Simulation summary

With r2SCAN meta-GGA, we obtain for BiInIr2Nb2 in I-42d, tetragonal an average Bader volume of Nb of 15.6 Å³, an average Bader volume of Ir of 24.6 Å³, an average Bader volume of In of 18.9 Å³ and an average Bader volume of Bi of 23.5 Å³.

Calculations on NaSCN·2H2O in P-1, triclinic with r2SCAN+rVV10 yield an average Bader volume of Na of 8.7 Å³, an average Bader volume of C of 11.3 Å³, an average Bader volume of O of 20.3 Å³, an average Bader volume of N of 21.5 Å³, an average Bader volume of H of 2.3 Å³ and an average Bader volume of S of 30.4 Å³.